DFT results

| Formula | System | Method | Remark | ΔE$_{a}$,app (covered − clean), with gas-phase reference states [eV] |
|---|---|---|---|---|
| the reaction AlH3(N(CH3)3)* → AlH2(N(CH3)3)* + H* on Ru(0001) precovered with 11.8 F per nm² | 1.02 nm² cell | rev-vdW-DF2 | this method missed its lab check on clean surfaces' barriers; the saddle has no imaginary mode on a rigid slab; the saddle is mainly another motion than the bond's breaking; the clean surface's value is doubtful | -0.27 |
| dissociation of adsorbed CH$_{3}$OH into CH$_{3}$O* and H* on Ir(211) bearing 1.6 hexafluoroacetylacetonate per nm² | 1.82 nm² cell, hfac: hexafluoroacetylacetonate | rev-vdW-DF2 | this method missed its lab check on clean surfaces' barriers; the clean surface's cell may differ in width | -0.31 |